Calculated properties

Crystal; Symmetry; System; Method; Remark; Result
MgO; Fm3̄m, no. 225; Li replacing Mg paired with Na replacing Mg, charge 0, spin 1, about C2v symmetry, nucleus: Mg with 6 O at 2.02 to 2.14 Å, 2.14 Å from the atom with the most spin, mean of 2 alike; PBEsol on HSE06 geometries; HSE06, which gave the structure, may spread the hole too far; "e²qQ/h for ²⁵Mg 0.75 MHz; Voronoi spin population of the atom 0.003 electrons"
baddeleyite-type HfO₂; -; Mg replacing Hf paired with Y replacing Hf, charge 0, spin 1/2, about C1 symmetry, nucleus: Mg with 6 O at 1.98 to 2.30 Å, part of the defect, 2.3 Å from the atom with the most spin; DD-PBE0 on HSE06 geometries; the sign means little, as η is near 1; e²qQ/h for ²⁵Mg -4.90 MHz
rutile TiO₂; -; Mg replacing Ti paired with Mg replacing Ti, charge -1, spin 1/2, about C1 symmetry, nucleus: Mg with 6 O at 1.98 to 2.25 Å, part of the defect, 2.96 Å from the atom with the most spin; DD-PBE0 on HSE06 geometries; this charge is never the stable one; "e²qQ/h for ²⁵Mg 8.36 MHz; Voronoi spin population of the atom 0.008 electrons"
monoclinic Ga₂O₃; -; C replacing O paired with Mg replacing Ga, charge +2, spin 1/2, on the O site with 3 Ga at a mean 1.91 Å and the Ga site with 6 O at a mean 2.00 Å, about C1 symmetry, nucleus: Mg with 5 O at 1.95 to 2.11 Å, part of the defect, 3.64 Å from the atom with the most spin; PBEsol on HSE06 geometries; -; "e²qQ/h for ²⁵Mg 12.4 MHz; Voronoi spin population of the atom 0.009 electrons"
4H-SiC; -; B replacing C paired with Mg replacing Si, 4H polytype, charge 0, spin 1/2, on the hexagonal site of Si and the quasi-cubic site of C, about C1 symmetry, nucleus: Mg with 3 C at 2.05 to 2.15 Å and 1 B at 2.29 Å, part of the defect, 2.15 Å from the atom with the most spin; PBEsol on HSE06 geometries; this charge is never the stable one; "e²qQ/h for ²⁵Mg -17.9 MHz; Voronoi spin population of the atom 0.031 electrons"
C; Fd3̄m, no. 227; substitutional As paired with substitutional Mg, charge 0, spin 1/2, about C3v symmetry, nucleus: Mg with 9 C at 1.82 to 2.19 Å and 1 As at 2.19 Å, part of the defect, 2.19 Å from the atom with the most spin; HSE06; -; "e²qQ/h for ²⁵Mg 19.8 MHz; EFG asymmetry (V_xx − V_yy)/V_zz 0.00; Voronoi spin population of the atom 0.045 electrons; site-projected net spin of s character (PAW sphere) 0.015 electrons; l = 1 component of the spin population in the atom's PAW sphere -0.001 electrons; atomic d spin population ρ_d (PAW sphere) 0.022 electrons"
w-AlN; -; Hf replacing Al paired with Mg replacing Al, charge -1, spin 1/2, about Cs symmetry, nucleus: Mg with 4 N at 2.01 to 2.07 Å, part of the defect, 3.11 Å from the atom with the most spin; DD-PBE0 on HSE06 geometries; -; "e²qQ/h for ²⁵Mg 5.52 MHz; Voronoi spin population of the atom 0.000 electrons"
monoclinic ZrO₂; P2₁/c, no. 14; Mg replacing Zr paired with an O vacancy, charge +1, spin 1/2, on the O site with 3 Zr at a mean 2.09 Å, about C1 symmetry, nucleus: Mg with 6 O at 2.06 to 2.19 Å, part of the defect, 2.19 Å from the atom with the most spin; HSE06; this charge is never the stable one; "e²qQ/h for ²⁵Mg -8.55 MHz; EFG asymmetry (V_xx − V_yy)/V_zz 0.62; Voronoi spin population of the atom -0.003 electrons; site-projected net spin of s character (PAW sphere) -0.001 electrons; l = 1 component of the spin population in the atom's PAW sphere -0.001 electrons"
α-Al₂O₃; R3̄c, no. 167; Hf replacing Al paired with Mg replacing Al, charge +1, spin 1/2, about C1 symmetry, nucleus: Mg with 6 O at 1.89 to 2.36 Å, part of the defect, 2.36 Å from the atom with the most spin; r²SCAN on HSE06 geometries; -; "e²qQ/h for ²⁵Mg 10.3 MHz; Voronoi spin population of the atom 0.004 electrons"